Computed values

formula  symmetry  system  theory  result
Fe2(TeO3)Cl2  P21/m, No. 11  -  r2SCAN+U+rVV10  mean Fe Bader volume 10.1 Å3; mean O Bader volume 13.3 Å3; mean Te Bader volume 19.7 Å3; mean Cl Bader volume 27.7 Å3
Mg2Ag4Zn  Cmmm, No. 65  -  r²SCAN  elastic constant C11 106 GPa; elastic constant C12 59.4 GPa; elastic constant C13 57.0 GPa; elastic constant C22 93.4 GPa; elastic constant C23 70.4 GPa; elastic constant C33 99.4 GPa
Y3AgSiSe7  P63, No. 173  -  r2SCAN + spin-orbit coupling  valence-band spin splitting 160 meV; conduction band spin-splitting energy 0.00 meV
CoRh3  Imm2, No. 44  -  r²SCAN  product of resistivity and electron mean free path along the least favourable axis 8.81 ×10⁻¹⁶ Ω m²; current spin polarization -14 %
SrRh6SbAs3  P-6m2  -  r²SCAN  mean Sr Bader volume 16.2 Å3; mean Rh Bader volume 16.8 Å3; mean Sb Bader volume 15.3 Å3; mean As Bader volume 16.6 Å3
RbK2IrH6  Fm-3m, No. 225  -  r²SCAN  enthalpy of formation -0.45 eV/atom
Ag14ZnSb  Amm2, No. 38  121Sb Mössbauer parameters  r²SCAN  Sb IS vs. InSb -1.65 mm/s; electric quadrupole interaction parameter eQV_zz for antimony 0.81 mm/s
AlVAsO6  P42nm  -  r2SCAN+U  number of 3p electrons per aluminum atom in filled states 0.6; VBM-referenced center of mass of the occupied Al 3p partial DOS -4.90 eV; number of 3d electrons per vanadium atom in filled states 2.9; VBM-referenced center of mass of the occupied V 3d partial DOS -2.86 eV; number of 4s electrons per arsenic atom in filled states 0.7; VBM-referenced center of mass of the occupied As 4s partial DOS -10.18 eV
SrIrGe  P-6m2, No. 187  -  r²SCAN  number of 5d electrons per iridium atom in filled states 8.3; normalized first moment of the occupied Ir 5d projected density of states about EF -2.55 eV; number of 4s electrons per germanium atom in filled states 1.6; normalized first moment of the occupied Ge 4s projected density of states about EF -9.15 eV; number of 4p electrons per germanium atom in filled states 3.1; normalized first moment of the occupied Ge 4p projected density of states about EF -3.34 eV
ZnMn3N2  P63/mmc, No. 194  -  r²SCAN  maximum integrated spin magnetization within an atomic sphere 3.16 μB; energy of the lowest competing magnetic order relative to the lowest altermagnetic order -165 meV per magnetic atom
Sr2Pd3PtAs4  P-4m2, No. 115  -  r²SCAN  colour parameter L* 77; CIELAB red-green coordinate a* 1; CIELAB b* 24; metric chroma C*ab 24
TiRhPdGa  I-4m2  -  r²SCAN  N(EF) 0.22 per eV per atom
Na2Pt3In  R-3m  -  r²SCAN  platinum 5d density of states at the Fermi energy per eV per platinum atom 0.36; indium 5s density of states at the Fermi energy per eV per indium atom 0.17; indium 5p density of states at the Fermi energy per eV per indium atom 0.44
Tl2CoCr2Se6  C2/m, No. 12  -  r²SCAN  Cr spin moment magnitude (with SOC) 2.86 μB; total spin magnetic moment with spin-orbit coupling 5.42 μB per formula unit
Sr3Cu4As4  P-3m1, No. 164  -  r²SCAN  ε″ (interband, 0.5 eV) 19; ε″ (interband, 0.75 eV) 9.1; ε″ (interband, 1 eV) 6.0; ε″ (interband, 1.25 eV) 5.9; ε″ (interband, 1.5 eV) 8.6; ε″ (interband, 2 eV) 9.7
Mg2Cu3Ge  P63/mmc  -  r²SCAN  shear modulus 63.3 GPa; modulus of elasticity 158 GPa; ν 0.25; density ρ 5.96 g/cm3; bulk modulus under hydrostatic loading 104 GPa; Ranganathan–Ostoja-Starzewski anisotropy index 0.06